Calculated properties

[PBEsol on HSE06 geometries] h-BN, V_B–H_i complex, at the measured lattice, charge -1, spin 1/2, about C2v symmetry, nucleus: B with 3 N at 1.44 to 1.45 Å, 3.78 Å from the atom with the most spin, mean of 2 alike: a_iso(¹¹B) = 5.67 MHz, A_dip(¹¹B) (A∥ = A_iso + 2A_dip) = 0.83 MHz, CQ(¹¹B) = 3.41 MHz, N↑ − N↓ in the atom's Voronoi cell = 0.004 electrons